Compound & Space group & Method & Result \\
\hline
V$_{2}$MnGe (vanadium manganese germanide) & No. 40 & r2SCAN & V$_{zz}$(Mn) 1.26 ×10²¹ V/m²; η of the EFG at Mn 0.06; Mn quadrupolar coupling magnitude 10.0 MHz; highest Mn NQR frequency 3.01 MHz; V$_{zz}$(Ge) 2.71 ×10²¹ V/m²; η of the EFG at Ge 0.88 \\
Ni2RuRh5 & I4/mmm & r2SCAN & V$_{zz}$(Ni) 0.40 ×10²¹ V/m²; η of the EFG at Ni 0.32; Ni quadrupolar coupling magnitude 1.58 MHz; highest Ni NQR frequency 0.805 MHz; V$_{zz}$(Ru) 0.63 ×10²¹ V/m²; η of the EFG at Ru 0.00 \\
Sr$_{3}$AgBiO$_{6}$ (strontium silver bismuth oxide) & No. 167 & r2SCAN & V$_{zz}$(Ag) -6.31 ×10²¹ V/m²; η of the EFG at Ag 0.00; V$_{zz}$(Sr) -4.80 ×10²¹ V/m²; η of the EFG at Sr 0.67; Sr quadrupolar coupling magnitude 35.4 MHz; highest Sr NQR frequency 5.68 MHz \\
D023 MnPd$_{3}$ & No. 139 & r2SCAN & V$_{zz}$(Mn) -0.03 ×10²¹ V/m² \\
MnPdRhSe$_{4}$ (manganese palladium rhodium selenide) & No. 8 & r2SCAN & V$_{zz}$(Mn) -1.23 ×10²¹ V/m²; η of the EFG at Mn 0.24; Mn quadrupolar coupling magnitude 9.85 MHz; highest Mn NQR frequency 2.92 MHz; V$_{zz}$(Rh) 2.31 ×10²¹ V/m²; η of the EFG at Rh 0.71 \\
Mg-In compound Mg$_{2}$In$_{5}$ & No. 139 & r2SCAN & V$_{zz}$(Mg) -0.20 ×10²¹ V/m²; η of the EFG at Mg 0.39; Mg quadrupolar coupling magnitude 0.964 MHz; highest Mg NQR frequency 0.281 MHz \\
ThPaNi$_{2}$As$_{2}$ (thorium protactinium nickel arsenide) & No. 164 & r2SCAN & V$_{zz}$(Th) -2.63 ×10²¹ V/m²; η of the EFG at Th 0.00; Th quadrupolar coupling magnitude 198 MHz; highest Th NQR frequency 59.4 MHz; V$_{zz}$(Ni) 0.30 ×10²¹ V/m²; η of the EFG at Ni 0.00 \\
Sc-Ni-Cu compound Sc$_{2}$Ni$_{2}$Cu & No. 15 & r2SCAN & V$_{zz}$(Sc) 1.87 ×10²¹ V/m²; η of the EFG at Sc 0.26; Sc quadrupolar coupling magnitude 9.96 MHz; highest Sc NQR frequency 2.12 MHz; V$_{zz}$(Ni) 5.31 ×10²¹ V/m²; η of the EFG at Ni 0.59 \\
Cu8Sb & I4/mmm & r2SCAN & V$_{zz}$(Sb) -4.84 ×10²¹ V/m²; η of the EFG at Sb 0.00; Sb quadrupolar coupling magnitude 63.5 MHz; highest Sb NQR frequency 19.1 MHz \\
TlAgBiBr$_{5}$ (thallium silver bismuth bromide) & No. 15 & r²SCAN+rVV10 & V$_{zz}$(Tl) 9.97 ×10²¹ V/m²; η of the EFG at Tl 0.92; V$_{zz}$(Ag) -5.02 ×10²¹ V/m²; η of the EFG at Ag 0.42; V$_{zz}$(Bi) 14.3 ×10²¹ V/m²; η of the EFG at Bi 0.93 \\
δ-PtBi$_{2}$ & - & r²SCAN+rVV10 & V$_{zz}$(Bi) 13.0 ×10²¹ V/m²; η of the EFG at Bi 0.51; Bi quadrupolar coupling magnitude 132 MHz; highest Bi NQR frequency 21.6 MHz \\
LaTa$_{3}$O$_{9}$ (lanthanum tantalum oxide) & No. 12 & r2SCAN & V$_{zz}$(La) 2.75 ×10²¹ V/m²; η of the EFG at La 0.63; La quadrupolar coupling magnitude 13.7 MHz; highest La NQR frequency 2.81 MHz \\